First-principles data

## Hg3Te2F2 (I213)
DD-r²SCANH with spin-orbit coupling results
calculated band gap: 2.86 eV

## sodium platinum selenide (NaPt₂Se₃) (R-3m)
DFT-r2SCAN results
electronic permittivity: 10.70

## Cs₄Br₉Cl₃ (Pm)
DFT-HSE06 results
calculated band gap: 3.40 eV

## GaCsOI₂ (Pbcm)
DFT-r2SCAN results
calculated band gap: 3.25 eV